DFT results

## IrCo3 (space group Cmmm), under biaxial strain of +3% in the (001) plane
DFT (PBEsol) results
calculated bandgap energy: 0.00 eV

## mercury (space group P6/mmm)
DFT (r2SCAN) results
average electron speed at the Fermi level: 10.34 10⁵ m/s

## PbHfO2S (space group P4/mmm), at 9 GPa
DFT (PBE) results
lowest zone-centre optic mode frequency (negative when imaginary): -171.8 cm-1

## Ti6AlInC2 (space group Pmma), under biaxial strain of -1.5% in the (100) plane
PET-OMat-S (machine-learned potential) results
V/N: 14.6 Å³ per atom